Computed values

Compound; System; Functional; Remark; Log10 of the reaction probability per collision from the gas (300 °C, if the layer doesn't block it)
hfac (hexafluoroacetylacetonate) H-loss step Rh(hfac)(CO)2* → Rh(CF3C(O)CC(CF3)O)(CO)2* + H* on Rh(211) precovered with 5.6 NH per nm²; 1.78 nm² cell, hfac: hexafluoroacetylacetonate; harmonic transition-state theory on RPBE//rev-vdW-DF2; may be too fast, as any rise to the separated fragments isn't counted; -20.4
bond-breaking step CH3CH2I* → C2H5* + iodine adatom on iridium (111) with a preadsorbed PF3 density of 2.9 nm⁻²; 1.03 nm² cell; harmonic transition-state theory on RPBE//rev-vdW-DF2; any barrier to entering the layer is left out; -10.5
Ru(acac)3(ads) → Ru(acac)2(ads) + acac(ads) on NH-precovered Ru(10-15) (5.9 NH/nm²); 1.69 nm² cell, acac: acetylacetonate; harmonic transition-state theory on RPBE//rev-vdW-DF2; "the layer rearranges into a higher form than its reference, and a lower one may exist; the search may have missed a lower arrangement of the layer; may be too fast, as any rise to the separated fragments isn't counted"; -33.0
the reaction H2O2* → 2 OH* on Mo(110) precovered with 10.7 O per nm²; 1.12 nm² cell; harmonic transition-state theory on r²SCAN+rVV10//rev-vdW-DF2; "the same calculation in rev-vdW-DF2 missed its lab check on clean surfaces' barriers; the layer has a lower arrangement that the search missed; any barrier to entering the layer is left out; no saddle, as the path falls straight to the products"; 0.0